Computed values

rev-vdW-DF2 predicts that free-standing monolayer 1T-ZrSe2 (remark: such values missed their lab check) has a VBM relative to the vacuum level of -5.76 eV.
rev-vdW-DF2//r²SCAN+rVV10 predicts that the reaction HfCl4 → HfCl3* + Cl* (dissociative adsorption) on Pt(111) clean surface (lateral cell area of 1.07 nm²) (remark: r2SCAN+rVV10 missed its lab check on barriers; its electronic state is in doubt) has a transition-state energy relative to the adsorbed state of 0.33 eV, a TS energy vs. separated reactants of -1.20 eV, an energy barrier of the reverse step of 0.25 eV and an overall reaction barrier, maximum energy rise from any state to a subsequent state of 0.33 eV.
rev-vdW-DF2 gives the surface reaction RhCl(PF3)2* + Si* ⟶ Rh(PF3)2* + SiCl* on the Rh(111) slab (remark: the saddle is only one stage's, and another may be higher; DFT didn't follow the whole path) a dTS(Rh-Cl), breaking bond of 2.41 Å, a Cl···Si distance in the TS geometry (bond making) of 2.50 Å, a transition-state imaginary-mode wavenumber with immobile slab atoms, sign dropped of 87 cm⁻¹, a Bader charge on the adsorbate in the transition state (net) of 0.54 e and a ZPVE correction to the forward barrier height of -0.01 eV.
one-shot HSE06 on r²SCAN+rVV10 orbitals and geometries predicts that a free-standing (011) slab of monoclinic (P21/c) HfO2 with 8 cation layers (with 3 NH in place of 3 O per face in a 37 Å² surface unit cell) (remark: not checked against measurements; sensitive to the arrangement of H) has an ionisation potential shift relative to the clean slab (measured from the bulk valence band maximum, averaged over the two faces) of -0.76 eV.